Relaxed structures from a DFT study of a Ga vacancy near the interface of SiO2 on the polar faces of GaN

They can include metastable forms and reference structures, such as a clean host or a free molecule. Learned potentials proposed many of the starting structures, and made any amorphous part.

A periodic cell (Ga78H6N75O73Si33, charge -1), relaxed in r2SCAN:
265
Lattice="11.4786 0 0 -0.4415 11.4701 0 0.483 -0.349 25.1699" pbc="T T T"
N 2.292 8.872 0.424
N 8.448 7.227 0.504
N 4.583 11.132 0.608
N 9.364 4.201 0.695
N 6.234 4.897 0.733
N 3.204 5.752 0.71
N 0.1 6.506 0.708
N 5.398 8.026 0.688
N 1.882 0.489 0.828
N 0.992 3.49 0.841
N 10.699 9.59 0.819
N 7.709 10.367 0.833
N 10.298 1.207 0.904
N 7.184 1.941 0.891
N 4.095 2.739 0.952
Ga 4.059 9.365 1.226
Ga 7.998 5.455 1.265
Ga 1.864 7.086 1.261
Ga 10.24 7.763 1.26
Ga 7.184 8.565 1.333
Ga 1.018 10.115 1.315
Ga 6.75 0.13 1.394
Ga 3.707 0.903 1.36
Ga 8.961 2.452 1.443
Ga 2.746 4.014 1.434
Ga 11.106 4.763 1.359
Ga 4.981 6.217 1.371
Ga 0.55 1.724 1.498
Ga 5.865 3.202 1.52
Ga 9.438 10.907 1.499
N 8.041 5.524 3.248
N 1.877 7.075 3.236
N 10.231 7.807 3.243
N 4.072 9.344 3.221
N 6.737 0.142 3.346
N 3.663 0.913 3.329
N 11.128 4.752 3.309
N 4.965 6.28 3.305
N 7.169 8.562 3.28
N 1 10.098 3.276
N 0.561 1.7 3.415
N 8.932 2.459 3.391
N 5.852 3.209 3.429
N 2.746 4.001 3.361
N 9.392 10.868 3.417
Ga 3.192 5.799 3.948
Ga 0.1 6.552 3.907
Ga 8.487 7.289 3.948
Ga 5.393 8.072 3.933
Ga 2.327 8.84 3.935
Ga 1.895 0.403 3.969
Ga 10.267 1.188 4.036
Ga 7.17 1.919 4.025
Ga 4.065 2.705 4.004
Ga 0.977 3.501 3.998
Ga 9.357 4.267 3.962
Ga 6.295 5.021 3.974
Ga 10.719 9.571 3.963
Ga 7.613 10.338 3.992
Ga 4.531 11.105 3.975
N 1.881 0.413 5.913
N 4.057 2.722 5.944
N 0.969 3.49 5.922
N 9.355 4.274 5.902
N 6.28 5.029 5.906
N 3.197 5.797 5.884
N 0.105 6.558 5.868
N 8.484 7.312 5.903
N 5.402 8.078 5.896
N 2.325 8.855 5.889
N 10.714 9.598 5.916
N 7.604 10.347 5.943
N 4.537 11.123 5.934
N 10.259 1.176 5.979
N 7.152 1.93 5.96
Ga 8.922 2.484 6.542
Ga 11.128 4.773 6.539
Ga 1.878 7.067 6.529
Ga 6.742 0.146 6.625
Ga 3.637 0.923 6.565
Ga 0.57 1.697 6.567
Ga 5.838 3.25 6.557
Ga 2.728 4.027 6.551
Ga 8.028 5.536 6.585
Ga 4.957 6.294 6.575
Ga 10.253 7.82 6.558
Ga 7.159 8.571 6.604
Ga 4.088 9.341 6.586
Ga 0.997 10.113 6.576
Ga 9.366 10.842 6.593
N 3.632 0.939 8.511
N 0.572 1.688 8.51
N 8.909 2.491 8.455
N 5.827 3.263 8.491
N 2.696 4.042 8.475
N 11.128 4.768 8.472
N 8.005 5.529 8.518
N 4.956 6.282 8.512
N 1.895 7.077 8.456
N 10.255 7.845 8.498
N 4.093 9.363 8.533
N 0.996 10.139 8.536
N 6.763 0.151 8.613
N 7.154 8.568 8.561
N 9.343 10.834 8.568
Ga 10.232 1.209 9.037
Ga 7.158 2.01 9.134
Ga 4.033 2.774 9.055
Ga 9.355 4.269 9.132
Ga 0.132 6.559 9.071
Ga 1.892 0.436 9.226
Ga 0.957 3.491 9.166
Ga 6.252 5.03 9.246
Ga 3.192 5.8 9.201
Ga 8.481 7.29 9.23
Ga 2.313 8.835 9.159
Ga 10.728 9.611 9.185
Ga 4.515 11.157 9.163
Ga 5.402 8.033 9.26
Ga 7.604 10.28 9.31
N 10.213 1.242 10.906
N 3.977 2.823 10.929
N 9.359 4.245 11.034
N 0.181 6.582 10.971
N 7.121 2.104 11.065
N 0.902 3.459 11.135
N 3.176 5.781 11.116
N 8.574 7.235 11.104
N 5.305 8.03 11.14
N 2.319 8.866 11.091
N 10.789 9.617 11.211
N 4.507 11.205 11.165
N 1.922 0.463 11.266
N 6.224 5.035 11.252
Ga 10.269 7.778 11.462
Ga 4.117 9.35 11.483
Ga 11.098 4.834 11.637
N 7.726 10.574 11.563
Ga 6.691 0.381 11.721
Ga 3.712 1.128 11.739
Ga 0.443 1.652 11.677
Ga 8.926 2.51 11.685
Ga 5.69 3.24 11.71
Ga 2.677 4.04 11.789
Ga 8.05 5.554 11.768
Ga 1.88 7.051 11.82
Ga 9.599 11.011 11.759
Ga 4.91 6.36 11.928
Ga 1.098 10.098 11.913
O 7.338 9.725 12.773
O 11.133 0.451 13.188
O 4.782 2.133 13.192
H 2.627 3.896 13.309
H 1.73 7.021 13.333
O 11.042 5.383 13.363
O 6.796 0.562 13.507
O 9.205 2.202 13.459
O 8.36 5.222 13.52
O 1.437 9.774 13.668
O 4.809 6.333 13.78
Si 7.12 10.783 14.117
Si 9.994 1.052 14.244
Si 9.752 5.37 14.3
O 8.62 11.213 14.605
Si 4.941 2.427 14.802
O 6.105 3.575 14.902
O 3.21 8.084 14.912
Si 2.389 9.474 14.914
O 3.554 10.626 14.898
Si 3.954 6.657 15.101
O 9.703 6.759 15.197
O 3.498 2.932 15.334
O 2.805 5.51 15.327
O 6.162 10.266 15.335
O 9.921 4.198 15.395
O 10.681 1.645 15.573
O 5.374 1.18 15.741
O 0.945 3.565 15.776
Si 2.484 4.046 15.926
Si 4.794 11.04 15.855
O 7.449 5.741 16.026
Si 10.897 3.166 16.122
Si 6.832 4.229 16.198
O 1.559 9.536 16.292
Si 8.621 6.84 16.385
O 4.824 6.758 16.519
O 8.242 8.421 16.611
O 7.884 3.169 16.822
O 10.504 9.834 16.843
O 5.656 4.412 17.311
O 4.425 10.669 17.393
O 2.698 4.108 17.504
Si 0.503 9.546 17.484
Si 9.022 9.572 17.462
O 10.386 3.173 17.68
O 8.074 10.882 17.674
Si 5.314 5.913 17.834
O 9.186 6.382 17.842
Si 8.819 3.108 18.153
O 0.532 8.124 18.291
O 0.934 10.75 18.5
O 6.655 6.412 18.655
Si 4.893 -0.257 18.93
O 8.552 1.727 18.934
Si 2.807 4.845 18.908
O 4.115 5.812 18.919
Si 7.999 0.22 19.013
Si 8.18 5.93 19.039
O 9.388 9.125 18.986
O 3.978 1.078 19.131
O 8.364 4.318 19.147
O 6.412 0.206 19.179
O 1.5 5.758 19.191
Si 1.009 7.249 19.576
O 2.961 3.608 19.919
O 3.995 10.002 19.935
Si 1.202 -0.172 20.02
O 1.679 1.361 20.23
Si 3.171 2.035 20.189
O 2.277 8.002 20.232
Si 9.46 10.041 20.331
O 8.136 10.956 20.343
O 8.63 6.606 20.432
O 10.69 11.086 20.414
O 11.262 7.056 20.642
Si 2.865 9.345 20.913
O 1.664 10.422 21.03
Si 9.805 7.318 21.287
O 4.038 2.106 21.547
O 9.569 8.912 21.464
O 5.333 -0.015 22.348
O 3.247 8.916 22.442
Si 4.846 1.45 22.763
O 9.662 6.733 22.819
O 5.735 8.957 23.41
O 6.06 2.226 23.518
O 4.897 4.446 23.511
O 11.058 4.592 23.54
O 2.315 5.061 23.548
O 1.114 7.667 23.498
O 9.771 2.234 23.609
O 8.351 4.408 23.619
O 1.106 1.199 23.716
O 6.976 6.569 23.652
O 7.785 -0.241 23.794
O 4.283 6.902 23.788
O 8.335 8.646 23.798
Si 2.29 8.716 23.761
O 1.667 10.224 23.844
Ga 5.6 10.693 23.804
O 9.91 10.662 23.813
O 3.678 1.089 23.901
Ga 0.749 5.915 23.921
Si 8.53 7.061 23.932
Si 9.781 3.773 24.042
Ga 6.593 3.991 23.953
Ga 10.846 0.902 24.105
Si 3.766 5.383 24.087
Si 5.734 7.558 24.09
Si 2.312 0.305 24.237
Si 8.444 10.176 24.233
H 7.644 1.554 25.034
H 1.484 3.087 24.987
H 11.122 9.36 24.972
H 4.639 2.407 25.106

A periodic cell (Ga78H6N75O73Si33, charge -1), relaxed in r2SCAN:
265
Lattice="11.4786 0 0 -0.4415 11.4701 0 0.483 -0.349 25.1699" pbc="T T T"
N 2.296 8.844 0.421
N 8.453 7.196 0.495
N 4.584 11.107 0.595
N 9.372 4.177 0.684
N 6.241 4.873 0.731
N 3.213 5.726 0.704
N 0.11 6.475 0.701
N 5.403 8.001 0.676
N 1.879 0.457 0.828
N 0.998 3.462 0.836
N 10.701 9.557 0.81
N 7.71 10.347 0.831
N 10.304 1.183 0.892
N 7.186 1.918 0.885
N 4.097 2.716 0.952
Ga 10.245 7.729 1.247
Ga 4.062 9.338 1.212
Ga 3.705 0.876 1.346
Ga 8.005 5.426 1.26
Ga 1.871 7.056 1.259
Ga 7.19 8.54 1.318
Ga 1.02 10.084 1.308
Ga 6.749 0.106 1.382
Ga 8.966 2.426 1.427
Ga 2.75 3.989 1.431
Ga 11.112 4.734 1.355
Ga 4.987 6.192 1.365
Ga 0.554 1.696 1.492
Ga 5.867 3.178 1.515
Ga 9.445 10.882 1.484
N 8.043 5.481 3.243
N 1.882 7.035 3.238
N 10.237 7.763 3.229
N 4.074 9.305 3.205
N 6.736 0.109 3.335
N 3.66 0.879 3.318
N 11.131 4.712 3.308
N 4.97 6.242 3.301
N 7.174 8.523 3.266
N 1.006 10.059 3.266
N 0.567 1.665 3.407
N 8.937 2.425 3.373
N 5.85 3.18 3.424
N 2.749 3.966 3.359
N 9.403 10.833 3.401
Ga 3.199 5.758 3.947
Ga 0.103 6.51 3.903
Ga 8.494 7.245 3.928
Ga 5.395 8.036 3.914
Ga 2.33 8.805 3.929
Ga 10.727 9.528 3.943
Ga 1.894 0.364 3.966
Ga 10.272 1.156 4.02
Ga 7.176 1.892 4.002
Ga 4.067 2.667 4
Ga 0.982 3.46 3.995
Ga 9.359 4.226 3.961
Ga 6.299 4.985 3.978
Ga 7.622 10.303 3.967
Ga 4.524 11.066 3.952
N 1.873 0.361 5.911
N 7.157 1.904 5.929
N 4.057 2.674 5.944
N 0.976 3.439 5.921
N 9.352 4.22 5.905
N 6.285 4.985 5.92
N 3.209 5.743 5.888
N 0.108 6.502 5.868
N 8.492 7.25 5.881
N 5.4 8.03 5.877
N 2.329 8.811 5.885
N 10.728 9.536 5.888
N 7.617 10.304 5.915
N 4.52 11.07 5.905
N 10.266 1.14 5.956
Ga 6.729 0.117 6.549
Ga 8.924 2.425 6.544
Ga 11.127 4.709 6.533
Ga 1.886 7.02 6.506
Ga 10.251 7.773 6.544
Ga 7.168 8.516 6.548
Ga 3.629 0.872 6.561
Ga 0.569 1.648 6.575
Ga 5.839 3.198 6.558
Ga 2.728 3.973 6.561
Ga 8.037 5.486 6.593
Ga 4.963 6.253 6.575
Ga 4.093 9.293 6.573
Ga 0.99 10.061 6.587
Ga 9.401 10.798 6.553
N 1.908 7.023 8.428
N 6.727 0.135 8.484
N 3.62 0.877 8.505
N 0.575 1.634 8.517
N 8.906 2.416 8.464
N 5.821 3.208 8.5
N 2.692 3.983 8.495
N 11.116 4.683 8.466
N 4.966 6.249 8.534
N 10.242 7.773 8.487
N 7.175 8.504 8.491
N 4.109 9.295 8.541
N 0.986 10.067 8.547
N 9.414 10.777 8.497
N 8.014 5.475 8.551
Ga 0.134 6.492 8.999
Ga 10.244 1.118 9.075
Ga 7.148 1.927 9.135
Ga 4.026 2.703 9.068
Ga 9.352 4.182 9.139
Ga 2.308 8.778 9.147
Ga 7.632 10.309 9.113
Ga 4.53 11.112 9.133
Ga 1.876 0.37 9.241
Ga 0.944 3.42 9.203
Ga 6.245 4.96 9.245
Ga 3.189 5.747 9.181
Ga 8.495 7.255 9.198
Ga 5.447 8.007 9.212
Ga 10.715 9.521 9.287
N 10.236 1.309 10.915
N 0.224 6.444 10.86
N 3.965 2.737 10.952
N 7.461 10.28 10.957
N 7.102 1.953 11.077
N 9.325 4.187 11.072
N 3.208 5.738 11.104
N 2.375 8.768 11.087
N 4.501 11.139 11.128
N 0.879 3.396 11.195
N 8.498 7.234 11.174
N 5.468 8.019 11.231
N 10.916 9.3 11.216
N 1.908 0.377 11.256
N 6.196 4.932 11.257
Ga 4.124 9.321 11.488
Ga 11.08 4.781 11.609
Ga 6.793 0.15 11.681
Ga 3.696 1.022 11.723
Ga 8.889 2.377 11.72
Ga 5.695 3.096 11.737
Ga 10.346 7.544 11.688
Ga 0.399 1.504 11.834
Ga 2.683 3.969 11.791
Ga 7.993 5.43 11.783
Ga 1.875 6.98 11.777
Ga 7.304 8.634 11.88
Ga 1.064 10.024 11.924
Ga 4.898 6.246 11.955
O 10.627 6.019 13.058
O 4.88 2.083 13.229
H 2.682 3.92 13.319
H 1.653 6.947 13.287
O 6.787 -0.014 13.447
O 11.383 0.844 13.463
O 9.024 2.106 13.491
O 8.178 5.306 13.578
O 1.588 9.842 13.646
O 7.427 9.006 13.66
O 4.79 6.342 13.785
Si 9.985 1.065 14.275
Si 9.597 5.605 14.259
Si 7.241 10.47 14.348
O 8.711 11.159 14.633
Si 4.969 2.463 14.826
O 6.064 3.681 14.907
O 3.171 8.075 14.893
Si 2.47 9.531 14.936
O 3.693 10.611 14.962
O 10.147 4.341 15.068
Si 3.925 6.667 15.109
O 9.602 6.898 15.245
O 2.795 5.499 15.328
O 3.514 2.938 15.354
O 10.422 1.768 15.688
O 6.289 10.372 15.692
O 5.452 1.247 15.764
O 0.967 3.511 15.755
Si 2.482 4.035 15.947
Si 10.868 3.274 16.041
O 7.369 5.896 16.043
Si 4.873 11.109 15.963
Si 6.792 4.36 16.186
O 1.61 9.625 16.297
Si 8.528 6.998 16.435
O 4.779 6.803 16.526
O 8.223 8.577 16.686
O 7.923 3.36 16.751
O 10.558 9.898 16.854
O 5.645 4.487 17.336
O 2.657 4.147 17.53
Si 0.555 9.611 17.491
Si 9.079 9.702 17.495
O 4.37 10.796 17.477
O 10.363 3.501 17.59
O 8.19 11.04 17.705
Si 5.279 5.986 17.855
O 9.123 6.5 17.861
Si 8.825 3.284 18.105
O 0.574 8.17 18.265
O 0.968 10.791 18.545
O 6.602 6.517 18.68
O 8.597 1.888 18.873
Si 2.783 4.897 18.931
O 4.078 5.879 18.928
Si 4.948 -0.172 19.008
Si 8.07 0.371 19.014
O 9.44 9.245 19.02
O 8.314 4.431 19.146
Si 8.129 6.041 19.061
O 6.481 0.299 19.185
O 4.039 1.158 19.247
O 1.486 5.817 19.238
Si 1.014 7.326 19.582
O 2.984 3.682 19.96
O 4.078 10.053 19.991
Si 1.255 -0.107 20.058
O 1.692 1.441 20.24
O 2.273 8.097 20.236
Si 3.184 2.113 20.253
O 8.595 6.712 20.448
Si 9.492 10.148 20.372
O 8.218 11.133 20.359
O 10.764 11.134 20.505
O 11.242 7.17 20.627
Si 2.915 9.408 20.936
O 1.762 10.535 21.069
Si 9.789 7.408 21.291
O 9.528 8.996 21.493
O 4.005 2.179 21.641
O 5.354 0.012 22.33
O 3.268 8.934 22.461
Si 4.846 1.456 22.793
O 9.673 6.761 22.803
O 5.738 8.941 23.398
O 4.917 4.447 23.497
O 11.058 4.584 23.523
O 2.326 5.024 23.545
O 1.139 7.631 23.479
O 6.059 2.217 23.565
O 9.78 2.219 23.596
O 8.363 4.404 23.612
O 6.978 6.548 23.638
O 1.115 1.175 23.708
O 7.785 -0.26 23.789
O 4.279 6.89 23.783
O 8.32 8.624 23.814
Si 2.298 8.692 23.761
O 9.909 10.642 23.816
Ga 5.599 10.679 23.782
O 3.692 1.027 23.923
Ga 0.763 5.887 23.913
Si 8.533 7.039 23.923
O 1.638 10.186 23.855
Si 9.79 3.757 24.031
Ga 6.605 3.988 23.956
Ga 10.852 0.883 24.092
Si 3.774 5.364 24.079
Si 5.737 7.54 24.076
Si 2.308 0.267 24.237
Si 8.443 10.157 24.232
H 7.637 1.534 25.029
H 1.493 3.06 24.982
H 11.13 9.329 24.964
H 4.654 2.39 25.107

A periodic cell (Ga78H6N75O73Si33, charge -1), relaxed in r2SCAN:
265
Lattice="11.4786 0 0 -0.4415 11.4701 0 0.483 -0.349 25.1699" pbc="T T T"
N 2.269 8.839 0.416
N 8.426 7.192 0.491
N 4.555 11.096 0.592
N 9.343 4.17 0.678
N 6.213 4.866 0.725
N 3.185 5.719 0.695
N 0.082 6.469 0.691
N 5.377 7.993 0.669
N 1.851 0.45 0.821
N 0.97 3.454 0.828
N 10.674 9.55 0.805
N 7.683 10.337 0.822
N 10.276 1.177 0.889
N 7.157 1.909 0.877
N 4.067 2.707 0.946
Ga 10.218 7.722 1.242
Ga 4.036 9.329 1.212
Ga 3.676 0.867 1.344
Ga 11.085 4.727 1.346
Ga 7.977 5.421 1.255
Ga 1.843 7.049 1.252
Ga 7.162 8.531 1.316
Ga 0.992 10.078 1.304
Ga 6.721 0.097 1.376
Ga 8.935 2.418 1.421
Ga 2.721 3.982 1.423
Ga 4.959 6.186 1.359
Ga 0.527 1.69 1.488
Ga 5.837 3.169 1.506
Ga 9.416 10.874 1.478
N 8.011 5.48 3.236
N 1.852 7.029 3.229
N 10.206 7.755 3.222
N 4.044 9.297 3.205
N 6.704 0.101 3.326
N 3.628 0.871 3.317
N 11.102 4.705 3.297
N 4.937 6.238 3.293
N 7.143 8.518 3.261
N 0.977 10.053 3.259
N 0.538 1.657 3.403
N 8.902 2.419 3.366
N 5.816 3.171 3.415
N 2.718 3.958 3.351
N 9.371 10.826 3.396
Ga 9.328 4.223 3.946
Ga 3.167 5.751 3.94
Ga 0.073 6.504 3.897
Ga 8.462 7.245 3.929
Ga 5.368 8.029 3.918
Ga 2.299 8.796 3.925
Ga 10.698 9.519 3.931
Ga 1.863 0.354 3.966
Ga 10.239 1.151 4.009
Ga 7.139 1.882 3.996
Ga 4.033 2.66 3.997
Ga 0.952 3.454 3.989
Ga 6.265 4.976 3.965
Ga 7.588 10.296 3.963
Ga 4.495 11.061 3.952
N 1.837 0.349 5.916
N 10.229 1.139 5.945
N 7.112 1.893 5.923
N 4.016 2.665 5.941
N 0.942 3.432 5.915
N 9.318 4.222 5.885
N 6.245 4.975 5.899
N 3.173 5.733 5.878
N 0.076 6.497 5.86
N 8.457 7.259 5.883
N 5.375 8.026 5.88
N 2.293 8.803 5.88
N 10.699 9.528 5.871
N 7.582 10.302 5.909
N 4.49 11.068 5.906
Ga 8.879 2.43 6.517
Ga 11.093 4.705 6.521
Ga 1.857 7.01 6.505
Ga 10.225 7.77 6.541
Ga 9.37 10.788 6.524
Ga 6.699 0.106 6.564
Ga 3.595 0.863 6.561
Ga 0.532 1.642 6.564
Ga 5.797 3.194 6.552
Ga 2.691 3.968 6.561
Ga 7.994 5.486 6.567
Ga 4.929 6.244 6.567
Ga 7.137 8.527 6.574
Ga 4.058 9.287 6.567
Ga 0.952 10.046 6.587
N 8.848 2.432 8.431
N 1.883 7.008 8.425
N 6.704 0.115 8.512
N 3.576 0.863 8.513
N 0.526 1.622 8.515
N 5.769 3.2 8.492
N 2.645 3.971 8.497
N 11.081 4.679 8.453
N 7.96 5.478 8.504
N 4.927 6.233 8.509
N 10.229 7.776 8.483
N 7.152 8.54 8.531
N 4.064 9.294 8.517
N 9.4 10.773 8.453
N 0.938 10.047 8.564
Ga 10.173 1.125 9.002
Ga 0.111 6.481 9.001
Ga 7.1 1.93 9.127
Ga 3.979 2.694 9.069
Ga 9.3 4.206 9.1
Ga 2.281 8.761 9.142
Ga 4.494 11.091 9.126
Ga 1.829 0.352 9.226
Ga 0.897 3.408 9.193
Ga 6.207 4.961 9.232
Ga 3.164 5.734 9.196
Ga 8.463 7.248 9.198
Ga 5.403 7.994 9.227
Ga 7.646 10.322 9.158
Ga 10.663 9.518 9.271
N 10.047 1.22 10.86
N 0.234 6.413 10.86
N 3.899 2.709 10.958
N 9.282 4.197 11.019
N 7.881 10.726 11.001
N 7.031 1.985 11.071
N 3.167 5.678 11.123
N 8.606 7.093 11.069
N 5.292 7.962 11.124
N 2.292 8.767 11.081
N 4.493 11.114 11.133
N 0.792 3.311 11.204
N 6.156 4.929 11.241
N 1.829 0.341 11.274
N 10.721 9.383 11.359
Ga 4.08 9.278 11.468
Ga 11.037 4.754 11.59
Ga 6.765 0.161 11.67
Ga 3.656 0.989 11.702
Ga 0.263 1.418 11.718
Ga 8.809 2.44 11.653
Ga 5.629 3.119 11.731
Ga 10.336 7.471 11.659
Ga 2.612 3.927 11.804
Ga 7.94 5.471 11.771
Ga 1.869 6.952 11.785
Ga 4.89 6.285 11.93
Ga 1.038 9.97 11.933
Ga 9.277 10.338 12.255
O 10.651 5.955 13.065
O 10.832 0.318 13.207
O 4.865 2.103 13.232
H 2.565 3.866 13.334
H 1.67 6.974 13.301
O 6.819 0.099 13.442
O 9.19 2.358 13.422
O 8.177 5.285 13.558
O 8.252 9.666 13.647
O 1.561 9.851 13.669
O 4.883 6.412 13.775
Si 9.581 5.612 14.245
Si 9.917 1.218 14.287
Si 7.326 10.746 14.439
Si 4.994 2.462 14.826
O 6.107 3.661 14.915
O 3.256 8.134 14.903
Si 2.463 9.541 14.949
O 3.633 10.676 15
O 8.875 0.291 15.096
Si 4.051 6.741 15.11
O 10.099 4.411 15.174
O 9.586 6.949 15.182
O 2.946 5.568 15.345
O 10.895 1.889 15.378
O 3.547 2.96 15.365
O 6.248 10.305 15.598
O 5.485 1.238 15.759
O 1.041 3.8 15.784
Si 10.992 3.374 16.007
Si 2.601 4.128 15.965
Si 4.87 11.104 15.958
O 7.447 5.845 16.056
Si 6.842 4.323 16.197
O 1.582 9.585 16.301
Si 8.578 6.979 16.431
O 4.903 6.862 16.537
O 8.214 8.539 16.728
O 7.949 3.29 16.762
O 10.53 9.89 16.881
O 5.692 4.494 17.336
O 10.422 3.343 17.544
O 2.797 4.169 17.546
Si 0.537 9.601 17.505
Si 9.06 9.662 17.544
O 4.443 10.793 17.493
O 9.224 6.476 17.837
O 8.131 10.968 17.77
Si 5.366 6.004 17.856
Si 8.884 3.213 18.091
O 0.565 8.17 18.294
O 0.966 10.795 18.536
O 6.708 6.493 18.676
O 8.648 1.839 18.897
Si 2.873 4.927 18.944
O 4.168 5.913 18.941
Si 4.968 -0.16 19.026
Si 8.234 6.008 19.043
Si 8.074 0.341 19.075
O 8.428 4.398 19.115
O 9.455 9.215 19.059
O 4.039 1.163 19.229
O 1.561 5.836 19.221
O 6.486 0.33 19.261
Si 1.049 7.324 19.595
Si 1.263 -0.091 20.047
O 3.027 3.703 19.972
O 4.092 10.064 20
O 1.694 1.462 20.211
Si 3.192 2.124 20.242
O 2.298 8.117 20.238
O 8.678 6.675 20.438
Si 9.519 10.127 20.406
O 8.229 11.094 20.413
O 10.774 11.138 20.504
O 11.301 7.128 20.66
Si 2.926 9.428 20.947
O 1.777 10.562 21.061
Si 9.843 7.379 21.31
O 9.599 8.969 21.517
O 3.998 2.163 21.636
O 5.334 -0.002 22.333
O 3.256 8.95 22.474
Si 4.827 1.442 22.795
O 9.679 6.743 22.822
O 5.729 8.93 23.388
O 4.895 4.438 23.489
O 11.043 4.562 23.52
O 2.304 5.019 23.532
O 1.125 7.622 23.468
O 6.037 2.206 23.567
O 9.75 2.209 23.591
O 8.34 4.395 23.602
O 6.964 6.542 23.632
O 1.089 1.172 23.702
O 7.759 -0.269 23.785
O 4.261 6.881 23.772
O 8.311 8.618 23.795
Si 2.273 8.69 23.762
O 9.883 10.64 23.808
Ga 5.574 10.663 23.785
O 3.666 1.016 23.917
Ga 0.74 5.878 23.905
Si 8.518 7.034 23.92
O 1.6 10.18 23.85
Si 9.765 3.748 24.025
Ga 6.582 3.98 23.953
Ga 10.827 0.879 24.09
Si 3.752 5.357 24.07
Si 5.718 7.53 24.069
Si 2.279 0.26 24.232
Si 8.418 10.15 24.225
H 7.607 1.525 25.021
H 1.463 3.05 24.975
H 11.102 9.323 24.958
H 4.622 2.38 25.101
